Calculated properties

Calculations on CuGaBr4 (#82) with GGA-PBEsol yield a ΔHf of -0.79 eV/atom. With HSE, we obtain for tetragonal KN3 (I4/mcm) (-1% uniaxial strain along [100]) a calculated energy band gap of 5.56 eV. Calculations on Mg4Pt3AuGa2 (#5) (+3% biaxial strain in the (001) plane) with PET-OMAD-S (machine-learned potential) yield a softest optical mode frequency at q = 0 (negative if unstable) of 51.43 cm^-1. Calculations on In3SbS2 (Immm) (at 0.5 GPa) with HSE yield an average volume per atom of 24.3 A^3/atom. With r²SCAN+D3(BJ), we obtain for dimagnesium silicate (#227) a calculated minimum direct energy gap of 6.085 eV. In experiments on Mg2SiO4 (forsterite, Pnma), the band gap is 8.8 eV (298 K, approximate value). Calculations on Pt2IBr3 (P1) with PET-OMat-S (machine-learned potential) yield an average volume per atom of 35.4 A^3/atom. Calculations on HfTiSn (#107) with OFR2 yield an electronic density of states near the Fermi level (within about 0.2 eV) of 0.782 states/eV per atom and a mean carrier speed at the Fermi energy of 2.264 10⁵ m/s. Calculations on Cs2OsO2F4 (#12) with r²SCAN yield a static relative permittivity of 7.4. With GFN1-xTB (tight binding), we obtain for Ga6As5Sb (#25) a Debye characteristic temperature from elastic data of 266.5 K. With GGA-PBEsol, we obtain for CoNi2Cu (#123) a net magnetization of 0.67 μB per atom. Calculations on Ba2TaSnO6 (#123) with DFT-LDA yield an electronic density of states near the Fermi level (within about 0.2 eV) of 0.103 states/eV per atom. Calculations on calcium nitride bromide (#160) with r²SCAN yield a ΔHf of -1.66 eV/atom.